GGA-PBEsol predicts that hexagonal Sr3Cu8Sn4 in P6_3mc has a computed band-gap energy of 0.00 eV.
r²SCAN+rVV10 predicts that rhombohedral Pd3Te8(3-1-21) in R-3 has a surface formation energy of 0.55 J m-2.
RPBE gives the (100) surface of rock-salt HfC in Fm-3m a RPBE ΔE_ads(*C) of 2.61 eV.
HISS predicts that orthorhombic Na2BeSiO4 in Pca2_1 has a computed HISS band gap of 7.61 eV and a computed HISS minimum direct gap minus fundamental gap of 0.08 eV.
GGA-PBEsol predicts that hexagonal ScAuGe(10-13) in P6_3mc has a surface formation energy of 1.37 J m-2.
r²SCAN gives trigonal Pt2Ga3 in P-3m1 a ΔE for the lowest-energy site swap of two unlike atoms of 1.69 eV.
r²SCAN gives tetragonal BaLa4Ag5(110) in P4/mmm a work function φ of 2.84 eV.
HSE06, as a correction to r²SCAN+rVV10 gives trigonal Bi4GeTe7(0001) in P-3m1 an ionisation energy calculated with HSE06 of 4.88 eV and an EA (HSE06, most stable surface) of 4.15 eV.
r²SCAN gives tetragonal Tm3Mg2Al in P4/mmm (elements: metals) a ΔE for the lowest-energy site swap of two unlike atoms of -0.19 eV.
r²SCAN+rVV10 predicts that tetragonal Sr2Cr3As2O2 in I4/mmm has an enthalpy of formation of -1.59 eV per atom.
r²SCAN predicts that CeNi2Sn2 in P4/nmm has a maximum local moment m_max of 0.96 μ_B, a volume magnetization μ_0M of 0.00 T, an unsigned degree of spin polarisation at E_F of 0.00 % and an energetic preference for ferromagnetism over the lowest-lying alternative ordering of -9 meV per magnetic atom.
r²SCAN+rVV10 predicts that monoclinic GeVTe6 in C2/m has a net magnetization of 0.00 μ_B/atom.
GGA-PBEsol predicts that Cr3Si-type Nb3Sb(221) has a work function φ of 3.87 eV.
r²SCAN+rVV10 predicts that rock-salt NaF(100) in Fm-3m has a semi-local DFT ionization potential (IP) of 7.26 eV and a semilocal EA of -0.03 eV.
PBE0 gives La4RuSi5O18 in P1 a volume per atom of 14.2 Å^3/atom.
r²SCAN gives the B interstitial (B_i) in hexagonal GdInO3 an effective volume of one added boron atom of 16.7 Å³ and a change in total magnetic moment of the cell on adding one B atom of 0.04 μ_B.
r²SCAN gives orthorhombic BiTa3Nb8O28F4(001) in Cmmm (remark: may be polar) a surface formation energy of 1.01 J m-2.
r²SCAN gives the (211) surface of AgAlSnSe4 in I-4 a surface formation energy of 0.47 J m-2.
HSEsol gives CuAu-ordered InGaP2 a net magnetization of 0.00 μ_B/atom.
HSE gives orthorhombic Ca3Ga2O6 in Pmc2_1 a computed band-gap energy of 4.23 eV.
r²SCAN gives cubic antiperovskite Ca3PbO an enthalpy of formation of -1.77 eV per atom.
r²SCAN+rVV10 gives hexagonal BaPd2Cd3 in P6/mmm a volume per atom of 22.8 Å^3/atom.
r²SCAN gives tetragonal Pd5TlSe(001) in P4/mmm a r2SCAN-calculated hydrogen adsorption energy ΔE_H of -0.89 eV, a r2SCAN-calculated sulfur adsorption energy ΔE_S of -1.855 eV and a hydrogen adsorption energy minus sulfur adsorption energy with the r2SCAN meta-GGA functional of 0.97 eV.
the study of a defect (r²SCAN, against HSE06's band edges) gives interstitial As in CaSi2B2O8 in Pnma an energy of formation of the defect with the Fermi energy at the gap centre, in the growth limit that favours it of 5.98 eV and an energy to form the interstitial from its elemental reservoir at a mid-gap Fermi level of 5.98 eV.
a hydrogen-like model (on r²SCAN's band mass) predicts that Al on Be's site in Be2Sn2AsP3 in C2 (remark: a hydrogen-like estimate) has an E_C − E_D (HSE06) of 0.03 eV and an ionisation energy of the defect's deepest level with respect to the nearer band edge (HSE06) of 0.03 eV.
r²SCAN+rVV10 predicts that orthorhombic HgSnBi2 in Pmmn has a volume per atom of 29.2 Å^3/atom.
r²SCAN+rVV10 gives the (100) surface of SrCaGe in Pnma a surface formation energy of 0.78 J m-2.
r²SCAN+rVV10 gives orthorhombic K3InAs2(010) in Ibam a surface formation energy of 0.27 J m-2.
r²SCAN gives Y24Al7RuO48 in Cm an enthalpy of formation of -3.64 eV per atom.
r²SCAN predicts that HfCl4 in P2/c has a computed direct gap E_g^dir of 4.52 eV.
r²SCAN+rVV10 predicts that tetragonal LiGaPo2(110) in I-42d has a semilocal EA of 4.05 eV and a semi-local DFT ionization potential (IP) of 5.16 eV.
RPBE gives tetragonal FeCo3Al2(001) in P4/mmm a surface formation energy of 2.30 J m-2.